Compound & Symmetry & Functional & Remark & Total magnetic moment per atom [μB per atom] \\
\hline
AlCrVO7 & P21/c & r²SCAN & - & 0.00 \\
WBiLuO$_{6}$ & Cc & HSE & - & 0.00 \\
BaLaMgTaO6 & F-43m & HSE & - & 0.00 \\
TiPbBa$_{2}$O$_{6}$ & P4/mmm & HSE & - & 0.00 \\
K2Co(CO3)2 & P21 & r2SCAN+rVV10 & - & 0.00 \\
Co$_{2}$CdF$_{6}$ & Immm & r2SCAN+rVV10 & - & 0.00 \\
Sm2Au2Cd & P4/mbm & r²SCAN & 4f moments left out & 0.00 \\
InCs$_{2}$SbI$_{6}$ & Fm-3m & r²SCAN & - & 0.00 \\
half-Heusler BeLiAs & - & r²SCAN & - & 0.00 \\
CuK$_{4}$O$_{4}$ & P-1 & r²SCAN & - & 0.11 \\
V$_{4}$B$_{5}$C & Cmcm & r²SCAN & - & 0.00 \\
NaCdAs & Pnma & r²SCAN & - & 0.00 \\
In$_{3}$Co$_{2}$Ti$_{3}$ & P-62m & r²SCAN & - & 0.00 \\
SnGaBa & P3m1 & r²SCAN & - & 0.00 \\
CrLiCs$_{2}$F$_{6}$ & P-3m1 & r2SCAN+U & the magnetic order is undecided & 0.30 \\
AuCsS$_{2}$ & P4/mbm & HSE & - & 0.00 \\